Simulation summary

With r²SCAN+rVV10, we obtain for the reaction N-H* + WF6 → N-WF5* + HF (first ligand exchange) on β-Si3N4(0001) surface with 6.0 NH2/nm² and 6.0 NH/nm² (1.50 nm² cell) (remark: other bonds change too) a zero-point energy correction to the activation energy from the adsorbed state of -0.10 eV, a ZPE correction to the transition state energy, referenced to the separated reactants of -0.02 eV, a zero-point energy correction to the adsorption energy before reaction of 0.08 eV and a ZPE(separated products) − ZPE(separated reactants) of -0.09 eV.
With ωB97M-V//r²SCAN+rVV10, we obtain for AlMe2Cl adsorbed on GaN(0001), with H on three in four of the top Ga atoms (coverage 0.95 per nm², intact) (remark: not checked against measurements; the slab has an unscreened polarization field; a bond of the surface opens) an adsorption energy relative to ½ [AlMe2Cl]2 of -1.22 eV.
Calculations on the gas-phase dissociative ionization e⁻ + NiF(acac) → NiF + acac⁺ (rearranged) + 2 e⁻ (acac: acetylacetonato) with ωB97M-V//ωB97X-D3(BJ) (remark: not checked against measurements) yield a thermochemical threshold at 0 K of 12.47 eV.
With HSE06-D3//r²SCAN+rVV10, we obtain for PH3 adsorbed on 4H-SiC(0001), with one H on each top Si atom (coverage 1.02 per nm², intact) (remark: not checked against measurements) an energy of adsorption, negative when adsorption is favorable of -0.20 eV.
Calculations on the splitting of adsorbed H2O into adsorbed OH and one hydrogen adatom on the nitrogen-terminated (10-11) plane of epsilon-phase TaN with rev-vdW-DF2 (remark: not checked against measurements) yield a reaction energy relative to isolated adsorbed species, without coadsorbate interactions of -1.82 eV.
Calculations on Ge in place of one Ir atom 3.5 Å below the Si-terminated IrSi(011) surface (axes b < a < c) with rev-vdW-DF2 (remark: this method missed its lab check on pure metals; a whole plane shifted sideways, so it may depend on the slab's size) yield a substitution energy of Ge for Ir relative to bulk Ge and bulk Ir of 1.82 eV.
Calculations on an O atom (bonded to 3 In; 3.19 Å from the defect) at an O vacancy holding one H (charge +1; as H on metal; the missing O was bonded to 3 In and 1 Zn; nearest metals In at 2.1 Å, In at 2.2 Å, Zn at 2.4 Å, In at 2.8 Å and In at 3.4 Å) in amorphous indium gallium zinc oxide with an atomic ratio of In:Ga:Zn = 10:1:1 with DFT-r2SCAN (remark: not checked against measurements; a learned potential made the glass; without the cell's charged background, about 0.2 eV higher per unit of positive charge; with the core hole its sign may differ) yield an initial-state O 1s core-level binding energy shift relative to the O average in the defect-free film of 0.18 eV and a change in the atom's initial-state O 1s binding energy on introducing the defect of 0.19 eV.
Calculations on Mo substituting for one Al atom at a depth of 2.1 Å in Al/Co-terminated CoAl(110) with rev-vdW-DF2 (remark: this method missed its lab check on pure metals) yield a substitution energy of Mo for Al relative to bulk Mo and bulk Al of 1.10 eV and an energy of the impurity at this site relative to the same kind of site 4.1 Å deep (negative means more stable here) of -0.58 eV.
With r²SCAN+rVV10 on rescaled rev-vdW-DF2 geometries, we obtain for the Mo_Co defect 0.7 Å beneath the Si-terminated (111) surface of CoSi2 (remark: the same calculation in rev-vdW-DF2 missed its lab check on pure metals; the thin clean slab is slightly more stable with its upper planes slid; reference state: a whole plane shifted sideways, so it may depend on the slab's size) an energy of the impurity at this site relative to the same kind of site 3.8 Å deep (negative means more stable here) of -0.76 eV.
Calculations on the point defect Cr_Hf in monoclinic HfO2 (P21/c) (charge +2, spin 1, about C1 symmetry, nucleus: Cr with 6 O at 1.65 to 2.18 Å, part of the defect and with the most spin) with DD-PBE0 on HSE06 geometries (remark: not checked against measurements; a lower, rearranged state exists; the sign means little, as η is near 1) yield a nuclear quadrupole coupling e²qQ/h of ⁵³Cr of 13.3 MHz.
With DFT-r2SCAN, we obtain for an O atom (bonded to 2 Ga and 2 Zn; 3.98 Å from the defect) at an O vacancy holding two H (charge +2; as one H on metal and a hydroxyl; the missing O was bonded to 1 In, 1 Ga and 2 Zn; nearest metals Ga at 1.7 Å, Zn at 2.1 Å, Zn at 2.3 Å, In at 2.8 Å and Ga at 3.5 Å) in amorphous indium gallium zinc oxide with an atomic ratio of In:Ga:Zn = 1:3:2 (remark: such values missed their lab check; a learned potential made the glass) a ¹⁷O NMR quadrupolar coupling parameter C_Q of 1.29 MHz and an EFG asymmetry parameter η of 0.64.
Calculations on the gas-phase reaction Ru(allyl)2(cod) + H2 → Ru(allyl)H(cod) + propene (cod: 1,5-cyclooctadiene) with transition-state theory on ωB97M(2)//PBE0-D3(BJ) (remark: not checked against measurements; oxidative addition wasn't searched) yield a log10 k_eff (s⁻¹) per molecule at 100 Pa co-reactant pressure and 200 °C of -9.3, a log10 k_eff (s⁻¹) per molecule at 100 Pa co-reactant pressure and 300 °C of -6.9 and a log10 k_eff (s⁻¹) per molecule at 100 Pa co-reactant pressure and 400 °C of -5.2.
With r²SCAN with HSE06 band edges, we obtain for the point defect Pt_Si in Si2ON2 (Cmc21) (remark: spin-orbit coupling matters here, and is left out; less sure for a partly filled d or f shell; a charge may not be stable; the carriers may be the host's own; the host's gap may be too narrow) a (2+/+) double donor level above the valence band of 0.25 eV and a (2+/+) double donor level below the conduction band of 6.37 eV.
With scalar-relativistic r²SCAN, we obtain for the isolated neutral Na–V diatomic system (lowest electronic state found, head-on collision, by centre-of-mass energy) (remark: not checked against measurements) a closest-approach distance at 1000 eV of 0.4111 Å and a closest-approach distance at 3000 eV of 0.2577 Å.
Calculations on the reaction In-O + H2O → In-OH + H-O of one molecule with one In-O bond in amorphous In2O3 (at one 2.07 Å bond picked for a low transition state and for a low product, with the attacked In bonded to 5 O, and the leaving O to 3 In at angles of 90° and 143° to the bond, with the molecule beside it, before it reacts) with r²SCAN+rVV10 (remark: a learned potential made the glass; other bonds change too) yield a distance of the departing oxygen atom from the attacked indium atom of 2.22 Å, a distance of the molecule's oxygen atom from the attacked indium atom of 3.06 Å, a distance between the O of the molecule and the transferred H of 1.07 Å and a distance between the leaving-group oxygen and the transferring hydrogen of 1.34 Å.
Calculations on the Si2H6 adsorbate on a Ni/Si-terminated NiSi(010) slab (bulk axes b < a < c) with r²SCAN+rVV10//rev-vdW-DF2 (remark: the same calculation in rev-vdW-DF2 missed its lab check on binding energies) yield an adsorption Gibbs free energy ΔG_ads(T, p) at T = 200 °C and p = 10 Pa, harmonic approximation of 0.08 eV, an adsorption Gibbs free energy ΔG_ads(T, p) at T = 300 °C and p = 10 Pa, harmonic approximation of 0.32 eV and an adsorption Gibbs free energy ΔG_ads(T, p) at T = 400 °C and p = 10 Pa, harmonic approximation of 0.57 eV.
With a collision-limit estimate on ωB97M(2)//PBE0-D3(BJ) with Lindemann falloff, we obtain for the gas-phase reaction ZrBr3 → ZrBr2 + Br (remark: not checked against measurements; a ground state's spin is unsure) a log10(k_max / s⁻¹) at 300 °C in 100 Pa N2, with k_max an upper bound on the rate constant of -26.2.
Calculations on the surface reaction OSiO_ads → SiO_ads + O_ads on single-crystal Ir(211) with r²SCAN+rVV10//rev-vdW-DF2 (remark: the same calculation in rev-vdW-DF2 missed its lab check) yield a barrier height from the adsorbed reactant to the transition state of 1.53 eV.
Calculations on a surface O atom (bonded to 2 Si; 2.5 Å below the surface's top heavy atom; one of 16 alike) of F-terminated α-cristobalite SiO2(101) (4.9 F/nm²) with r²SCAN ΔSCF on r²SCAN+rVV10 geometries (remark: its lab check passed, but had no case like this) yield an O 1s binding energy (referenced to the vacuum level, calibrated to one measured line) of 539.20 eV.
With HSE06 on r²SCAN geometries, we obtain for an O atom (bonded to 2 In and 1 Ga; 2.42 Å from the defect) at interstitial H (charge -1; as H on metal; nearest metals In at 1.8 Å, Zn at 1.9 Å, Ga at 2.7 Å, In at 2.9 Å and In at 3.3 Å) in amorphous indium gallium zinc oxide with an atomic ratio of In:Ga:Zn = 3:1:1 (remark: such values missed their lab check; a learned potential made the glass; usually not the lowest form at this charge) a ¹⁷O NMR quadrupolar coupling parameter C_Q of 5.63 MHz.
With PBE0-D3(BJ)/SMD//B3LYP-D4, we obtain for the aqueous cleavage of the Si-N bond of Si(NHSiH3)(NH2)2-NH2 (a cluster model of silicon nitride) by HF with H3O⁺ (3 further explicit waters, etchant at 1 mol/L, its parts already together, associative path) (remark: this method missed its lab check) a free energy of the pre-reaction complex with respect to the isolated reactants at 25 °C of -43.1 kJ/mol, a relative Gibbs energy of TS1 (Si-O formation, 25 °C, separated reactants taken as zero) of -24.0 kJ/mol, a ΔG(INT1, adduct) at 25 °C relative to separated reactants of -53.4 kJ/mol, a second-intermediate free energy referenced to the free reactants (adduct, 25 °C) of -82.5 kJ/mol, a ΔG(separated reactants → TS3) at 25 °C with 2 H transfers in TS3 of -74.2 kJ/mol and a relative free energy ΔG of the adduct INT3 at 25 °C with the separated reactants as reference of -102.1 kJ/mol.
With ωB97M-V//PBE0-D3(BJ), we obtain for the gas-phase reaction RuF → Ru + F (remark: not checked against measurements; unsure, as CCSD(T) disagrees; spin-orbit coupling is treated only roughly) a reaction enthalpy for bond cleavage at 298 K of 428.2 kJ/mol, a reaction Gibbs energy, ΔrG, at T = 298 K and p = 1 bar of 397 kJ/mol, a reaction Gibbs energy, ΔrG, at T = 500 K and p = 1 bar of 375 kJ/mol and a reaction Gibbs energy, ΔrG, at T = 700 K and p = 1 bar of 353 kJ/mol.
Calculations on the point defect B_Be in wurtzite BeO (P63mc) with DFT-HSE06 (remark: the host's gap may be too narrow; this method missed its lab check) yield a (+/-) transition level above the valence band of 7.41 eV and a (+/-) transition level below the conduction band of 2.16 eV.
With ωB97X-D3(BJ), we obtain for gaseous WF4 (name: tungsten tetrafluoride) a Hirshfeld charge of the tungsten atom of 0.69 e and a Hirshfeld charge on each F atom of -0.17 e.